DFT results

According to HSE06 ΔSCF on r2SCAN+rVV10 geometries, a surface Si atom (bonded to 2 Si, and to Cl and P of the adsorbate; 0.1 Å below the adsorbate-free surface's top heavy atom) beside reacted PCl3 (split into P (on Si) and 3 × Cl (on Si)) on bare Si(100) in the p(2×2) buckled-dimer reconstruction (0.85 nm⁻² coverage) (remark: its lab check passed, but had no case like this; other products may be lower) has a binding energy Eb of the silicon 2p3/2 level with respect to the vacuum level of the surface without adsorbates (calibrated to one measured line) of 105.40 eV and a Si 2p3/2 relative binding energy (substrate line set to zero) of 1.10 eV.